bare Cu(111) as against amorphous SiO2 with 4.1 × 10¹⁴ OH/cm², initial uptake of Hf(NO3)4 after the inhibitor acetic acid (100 Pa; a layer with a one-molecule gap in each cell wherever it stays), 10 Pa precursor partial pressure
functional: transition-state theory on optB88-vdW//r2SCAN+rVV10 (no better than guessing on published processes)
remark: r2SCAN+rVV10 missed its lab check on sticking probabilities; first steps on ideal surfaces, not a film's selectivity; one patch of a glass that a learned potential made; the slab has a lower form; this approach missed its lab check on selectivity; uptake on Cu(111) is rough
log10 of the uptake rate ratio of Cu(111) to SiO2 at 150 °C: -1.0